First-principles data

At the r2SCAN level, Ca on Hf's site in monoclinic HfO2 [P21/c] (net spin 0 μB at charge 0 and 1 μB at charge -1, in a metastable form at charge -1) (remark: one charge is never the lowest (negative U); such values missed their lab check) shows a relaxation energy in charge state -1, from the equilibrium geometry of charge state 0 of 4.11 eV.